Calculated properties

Ir3P2 in P-4m2, tetragonal was studied in MS0, where its density of states N(E) averaged over approximately EF ± 0.2 eV equals 0.622 states/eV per atom.